hexagonal MgMn6Ga2Sn4 [P6/mmm]; GGA-PBE; mean atomic volume: 16.8 Å³ per atom
LuMn2O4 [I41/a]; PBE+U; magnetic moment: 0.00 Bohr magnetons per atom